First-principles data

crystal; space group; case; method; remark; result; measured
Ti2SSe3; P3m1; -; PBE+D3(BJ); -; B0 45 GPa; -
Mg3Zn2O5; R-3m; -4.5% biaxial strain in the (0001) plane; rigid-ion Morse (force field); -; mean atomic volume 9 Å3/atom; -
Mn2PCl; P3m1; -; PBEsol; not the ground state; mean atomic volume 16 Å3/atom; -
wurtzite aluminum antimonide; -; -; PBE; -; B0 49 GPa; AlSb (zincblende, F-43m): bulk modulus 58 GPa